Calculated properties

| compound | space group | system | method | remark | result |
|---|---|---|---|---|---|
| cubic Y2O3 | Ia-3 | Ge on Y's site | PBE0 | some electrons of Ge_Y(-2) may be the host's own | transition level above valence band (-1/-2) 5.54 eV |
| tetragonal ordered InAs0.5P0.5 | I-42d, #122 | (001) facet, a half-occupied layer of In termination above AsP | r²SCAN+rVV10 | - | computed gap at face 0.59 eV |
| SrFe2(P2O7)2 | P-1 | (001) surface, ending in half a plane of SrFe over O | r²SCAN+U | - | outer atoms move out from slab middle (Sr) -0.17 Å; outer atoms move out from slab middle (Fe) -1.39 Å |
| cubic Ca3AlO | Pm-3m, #221 | (110) facet, a half-occupied layer of Ca termination above CaAlO | r²SCAN | - | surface energy 0.87 J/m² |
| β-Si3N4 | P63/m | interstitial Au | DD-RSH-CAM | - | emission width at 300 K (hole capture at charge 0) 0.66 eV |
| tetragonal MgZr3N4 | I4/mmm, #139 | (001) facet, Zr2N2 termination above MgZrN2 | r²SCAN | - | work function 2.05 eV |
| rhombohedral SrMgSbI | R-3m, #166 | - | r²SCAN+rVV10 | - | exfoliation energy 10.6 meV/Å²; exfoliation energy 25 meV/atom; layer ionisation energy 5.51 eV |
| tetragonal yttrium oxyfluoride | P4/nmm, #129 | (100) facet, YOF termination above YOF | r²SCAN | - | computed gap at face 4.57 eV |
| CaAl2SiO6 | Cc | O vacancy, site 4a at 0.37 0.22 0.08 | r²SCAN with HSE06 band edges | further charges may be stable | emission width at 300 K (hole capture at charge +1) 0.93 eV |
| τ-MnAl | P4/mmm | (101) surface, ending in MnAl over MnAl | r²SCAN | - | work function 4.66 eV |
| Nd4Ni3O8 | I4/mmm | (101) surface, ending in NiO over O, from the bulk band edges | r²SCAN+U | 4f levels left out | ionization energy 4.64 eV |
| Sr3MgPtO6 | R-3c | Sr vacancy | r²SCAN with HSE06 band edges | further charges may be stable | zero phonon line (electron capture at charge -1) 3.33 eV; relaxation energy (electron capture at charge -1) 0.71 eV; mean phonon energy (electron capture at charge -1) 68 meV; lower bound on the Huang Rhys factor (electron capture at charge -1) 10.5; classical barrier to nonradiative capture (electron capture at charge -1) 2.44 eV; emission peak if radiative (electron capture at charge -1) 2.62 eV |
| Cu2HgSnTe4 | I-42m | dilute Co solute | r²SCAN+rVV10 | it replaces Hg | heat of solution at saturation 0.54 eV; change of volume -18.3 Å³ per solute atom; solute moment 2.2 μB |
| Ti8GeSi7 | P-1 | (01-1) surface, ending in Ti over Si and, on the other side, ending in TiSi over TiGe | r²SCAN | - | mean surface energy 2.09 J/m²; mean tensile surface stress averaged over directions 1.2 N/m |
| HfAu2 | I4/mmm | (101) surface, ending in Au over Hf | r²SCAN | - | surface energy 1.81 J/m² |
| cubic Pd3In7 | Im-3m, #229 | neutral indium vacancy, 12d (0.25, 0, 0.5), In-rich chemical potentials | r²SCAN | - | formation energy 1.62 eV |